DFT results

Ge2Ta2O7 (space group Cmc21) / HSE06 hybrid DFT / theoretical smallest valence-to-conduction band separation at the same k-point 3.52 eV
GaAlP2 (space group Pmc21), (120) surface / r2SCAN meta-GGA / γ_surf 0.85 J/m²
W6BaO12 (space group R-3), (11-20) surface plane / r2SCAN meta-GGA / γ_surf 0.84 J/m²
Sn6In3Rh7 (space group P-31m) / r2SCAN meta-GGA / formation enthalpy -0.41 eV/atom
SiC (space group P-3m1), (01-13) surface / r2SCAN meta-GGA / γ_surf 3.25 J/m²; vs measured: SiC (phase not stated): mean surface energy 2.8 J/m² (ceramic)
YBi2O4I (space group P4/mmm) / r2SCAN+rVV10 / bulk modulus K 77 GPa
Mo3Nb3Hf3C8 (space group P31m) / r2SCAN meta-GGA / formation enthalpy -0.61 eV/atom
PdPt2Ag12Au21 (space group P-3m1) / RPBE (remark: on (0001)) / DFT-RPBE potential of zero charge (pzc) 0.43 V / Cdl (RPBE) 13.0 μF/cm²
CaAs2O6 (space group P-31m), (11-22) surface / r2SCAN+rVV10 / γ_surf 1.12 J/m²
Ni3Pt13 (space group Amm2), neutral Ni vacancy, Ni-rich / r2SCAN meta-GGA / E_form 1.06 eV
Y2O2Te (space group Amm2) / DD-r2SCANH with spin-orbit coupling / theoretical bandgap 2.52 eV
LiAsTeO6 (space group P312) / r2SCAN meta-GGA / theoretical density 5.04 g/cm3 / energy relative to competing phases -5 meV/atom / E_coh 4.01 eV/atom
CuNi2Si (space group I4/mmm) / DFT (PBEsol) / volume 10.7 Å^3/atom
half-Heusler NiTiGe (space group F-43m) / DFT (PBEsol) / theoretical density 6.81 g/cm3 / energy relative to competing phases -91 meV/atom; vs measured: NiTiGe (NiTiSi type, Pnma): density 7.11 g/cm³ (293 K, X-ray density, X-ray diffraction)
WTe2 (space group Pnma) / HSE06 hybrid DFT / theoretical bandgap 0.00 eV; vs measured: WTe2 (1T', 6-layer polytype): band gap 0.06 eV (quantum spin Hall monolayer on bilayer graphene/6H-SiC, ARPES)
W16O49 (space group P1), (110) surface plane / r2SCAN meta-GGA (remark: may be polar) / γ_surf 0.57 J/m²
Na2SiB3 (space group R-3m) / r2SCAN meta-GGA / volume 14.7 Å^3/atom
Lu3Ba4NaH6O6 (space group P21/c) / HSEsol / volume 15.9 Å^3/atom
Ca3N2 (space group P-1) / r2SCAN meta-GGA / bulk modulus K 70 GPa
Mn2Ni3Ga (space group C2/m), (42-1) surface / r2SCAN meta-GGA / workfunction 4.56 eV
Ir3Si4 (space group Pnma), (101) surface plane / r2SCAN meta-GGA / γ_surf 1.97 J/m²
V2MnSe3 (space group P63/mmc) / HSE06 hybrid DFT / theoretical bandgap 2.43 eV
MgBi2O6 (space group I4/m) / a learned potential, on slabs that it relaxed and DFT didn't / weighted surface energy ⟨γ⟩ from the Wulff construction (slabs optimised with an ML potential, not with DFT) 0.76 J/m² / Wulff area fraction of the main facet family from slabs relaxed with a machine-learning potential but not with DFT 51 % / Wulff shape flatness (MLIP-relaxed slabs, no DFT relaxation) 1 / elongation of the Wulff construction from slabs optimized with a machine learning interatomic potential but not with DFT 1.42 / ECS sphericity from MLFF-relaxed slabs without DFT relaxation 0.90
V5ReSi2 (space group P-4m2) / r2SCAN meta-GGA / volume 12.9 Å^3/atom